{"compound": "GaP (F-43m) with S on 1.56% of the P sites (3.9×10²⁰ cm⁻³)", "system": "periodic array of neutral dopants, at the undoped r2SCAN lattice, no spin-orbit coupling", "method": "TASK on r2SCAN geometries", "remark": "not checked against measurements", "number of free electrons per dopant atom": 1}
{"compound": "InAlP2:Si (P-4m2, [Si] = 6.8×10²⁰ cm⁻³, 6.25% of In sites)", "system": "ordered alloy, periodic array of neutral dopants, at the undoped r2SCAN lattice, no spin-orbit coupling", "method": "LAK on r2SCAN geometries", "remark": "not checked against measurements", "number of free electrons per dopant atom": 1}
{"compound": "F-43m BP containing 6.7×10²⁰ cm⁻³ of Se_P defects (1.56% of P sites)", "system": "periodic array of neutral dopants, at the undoped r2SCAN lattice, no spin-orbit coupling", "method": "HSE06 on r2SCAN geometries", "remark": "not checked against measurements", "number of free electrons per dopant atom": 1, "theoretical band gap of the pristine host [eV]": 1.963}